Computed values

Q: What does r2SCAN+D3(BJ) give for monoclinic vanadium diselenide [C2/m, monoclinic]?
A: The density is 5.963 g/cm³, the mean distance to the nearest neighbour is 2.418 Å, the lattice constant a is 13.23 Å, the lattice constant b is 3.325 Å, the lattice constant c is 8.447 Å and the β of the conventional cell is 110.0 °.

Q: What does PBEsol+SOC give for PuPd2Si2 [I4/mmm] (remark: not the ground state)?
A: The density of states within about 0.2 eV of the Fermi level is 1.556 states/eV per atom, the largest spin moment on one atom is 4.524 μB and the largest orbital moment on one atom, in size is 2.771 μB.

Q: What does r²SCAN give for tetragonal Al₈Ni₄CoMn₃ [I4/mmm, tetragonal] (remark: doubtful)?
A: The density of states within about 0.4 eV of the Fermi level is 0.450 states/eV per atom, the spin polarisation near the Fermi level is -10.01 %, the shear modulus (Hill average) is 68.90 GPa, the Young's modulus (Hill average) is 173.3 GPa, the highest zone-centre vibration of the computed cell is 393.4 cm⁻¹ and the largest spin moment on one atom is 2.971 μB.

Task: estimate the vdW-DF3-opt1 result for triclinic Al₅Co₂RhRu₂ [P1, triclinic].
Answer: density of states within about 0.4 eV of the Fermi level 0.493 states/eV per atom

Q: What does BLYP give for neutral Zn on the Mo site (Zn_Mo) in tetragonal ZnRh₂Mo [P4/mmm, tetragonal] (32-atom host supercell, chemical potentials taken from the elemental phases) (remark: doubtful: it includes the strain energy of another functional's geometry)?
A: The formation energy is -0.3 eV.

Task: estimate the HSE result for Hf substituting for Sc (8-fold site) in Sc5Si3 [P63/mcm] (1 in 30).
Answer: substitution energy 0.3 eV

Task: estimate the SevenNet-0 (machine-learned potential) result for triclinic K₂B₄BiPO₁₂ [P-1, triclinic].
Answer: shear modulus (Hill average) 33.10 GPa, Young's modulus (Hill average) 82.07 GPa, highest zone-centre vibration of the computed cell 1314 cm⁻¹, energy of mixing from KB2BiO6 and KB2PO6 in the R-3 structure 12.38 meV/atom, Poisson's ratio (Hill average) 0.240 and longitudinal speed of sound in a polycrystal 5.101 km/s

Q: What does rev-vdW-DF2 give for orthorhombic Ga₄AuAgLa₂ [Amm2, orthorhombic]?
A: The computed band gap is 0.0 eV.

Q: What does HSE give for a tetragonal Rh₂Mg₂Si(100) slab [P4/mbm, tetragonal] (t_film = 12.1 Å)?
A: The computed band gap is 0.0 eV.

Q: What does GGA-PBEsol give for monoclinic ordered YAgSe₀.₇₅S₀.₂₅Te [Pm, monoclinic]?
A: The bulk modulus is 61 GPa.

Q: What does HSE06+D3(BJ) give for monoclinic GaAl₄InTe₃Se₃ [Cm, monoclinic] (remark: doubtful: it includes the strain energy of another functional's geometry)?
A: The energy of mixing from InGa5Te3Se3 and InAl5Te3Se3 in the Cm structure is -2.021 meV/atom.

Q: What does r2SCAN+D3(BJ)-ATM give for Al at the Zn position (Al_Zn) in monoclinic Nb₂TiZnO₈ [P2, monoclinic] (sublattice concentration 1/4)?
A: The substitution energy is -2.8 eV.

Task: estimate the HSE result for H substituting for O (4-fold site) in CaCu2O3 [Pmmn] (16.7% H).
Answer: density of states within about 0.4 eV of the Fermi level 0.145 states/eV per atom

Q: What does PET-OMAD-S (machine-learned potential) give for monoclinic Ga₅W₄Ta₂B₃ [C2, monoclinic]?
A: The formation energy is 0.1 eV/atom.

Q: What does TASK give for the (10-10) surface of Pt5Al [P-62m] (8.3 Å film)?
A: The work function is 5.1 eV.

Task: estimate the HSE result for a free-standing 2D crystal of 2H-tungsten ditelluride (1 ML).
Answer: ionization energy 5.0 eV

Q: What does r²SCAN give for monoclinic SnSr₂S₃ [C2/c, monoclinic]?
A: The volume is 27 Å³/atom.

Q: What does HISS give for a tetragonal In₄Ba₉(101) slab [I4/m, tetragonal] (t_film = 16.2 Å) (remark: doubtful: it includes the strain energy of another functional's geometry)?
A: The surface energy is 0.3 J/m2.

Task: estimate the PBEsol+DMFT result for Sn at the Ge position (Sn_Ge) in tetragonal GaMnGe [P4/nmm, tetragonal] (sublattice concentration 1/8).
Answer: largest lasting moment of a d shell in the paramagnet 2.607 μB and largest instantaneous moment of a d shell 3.027 μB

Task: estimate the PBEsol+DMFT result for tetragonal AlFeGe [P4/nmm, tetragonal].
Answer: largest lasting moment of a d shell in the paramagnet 0.246 μB, largest instantaneous moment of a d shell 1.658 μB and mass enhancement of the quasiparticles 1.331

Q: What does r2SCAN-L give for Ir substituting for Cr in L12 CrPt3 [Pm-3m] (1 in 8) (remark: doubtful: it includes the strain energy of another functional's geometry)?
A: The substitution energy is 1.7 eV.

Q: What does vdW-DF-C09 give for a neutral missing O atom (v_O) (site 5 of 6) in orthorhombic ordered Al₂Ge₀.₅Si₀.₅O₅ [Amm2, orthorhombic] (48-atom host supercell, chemical potentials taken from the elemental phases) (remark: doubtful: it includes the strain energy of another functional's geometry)?
A: The formation energy is 5.0 eV.

Task: estimate the HSE result for Te at the Br position (Te_Br) in monoclinic Bi₂ScS₄Br [C2/m, monoclinic] (sublattice concentration 1/6).
Answer: computed widest gap near the Fermi level 1.114 eV, computed gap between filled and empty levels 1.114 eV, net spin moment of the cell 1 μB and largest spin moment on one atom 0.714 μB

Task: estimate the MS0 result for a free-standing 2D crystal of monoclinic palladium selenite [C2/m, monoclinic] (3-layer).
Answer: computed smallest direct gap 0.905 eV

Task: estimate the TASK result for a neutral missing P atom (v_P) (site 3 of 6) in rhombohedral Al₇P₆As [R3m, rhombohedral] (periodic cell with 56 atoms).
Answer: largest spin moment on one atom 0.088 μB

Q: What does HSE give for a neutral O vacancy in SnGeSiO6 [P312] (27-atom cell)?
A: The computed widest gap near the Fermi level is 2.610 eV and the computed gap between filled and empty levels is 2.610 eV.

Q: What does PET-OMat-S (machine-learned potential) give for Ca substituting for Cu in CuCNS [P63mc] (1 in 8)?
A: The substitution energy is -2.5 eV.

Q: What does HISS give for the (100) surface of Sc5SeS5 [C2/m] (16.4 Å film)?
A: The density of states within about 0.2 eV of the Fermi level is 0.260 states/eV per atom.

Task: estimate the GGA-PBEsol result for a neutral Au interstitial in ScAuO3 [Cmmm] (30-atom cell).
Answer: net spin moment of the cell 1 μB and largest spin moment on one atom 0.234 μB

Task: estimate the r²SCAN result for Fe at the Ir position (Fe_Ir) in Cu3Au-type Ir₃V (Fe doping level: 8.33%).
Answer: lattice constant a 3.798 Å, mean distance from the doped site to its 12 nearest neighbours 2.667 Å and change in volume per atom -0.903 %

Task: estimate the r²SCAN result for monoclinic Ni₈PtFeMn₂ [Cm, monoclinic].
Answer: net magnetic moment 1.4 μB/atom

Q: What does BEEF-vdW give for neutral Pt on the Cu site (Pt_Cu) in tetragonal CuPt₆Hf [P4/mmm, tetragonal] (32-atom host supercell, chemical potentials taken from the elemental phases) (remark: doubtful: it includes the strain energy of another functional's geometry)?
A: The formation energy is 0.7 eV.